O3 adsorbed on Ir(111) precovered with 5.8 O per nm², 1.03 nm² cell
functional: rev-vdW-DF2
remark: an adsorbed state may be short-lived; it may split as it lands
nearest surface Ir distance from adsorbate O: 1.98 angstrom
largest O-O bond length inside the adsorbate: 1.44 angstrom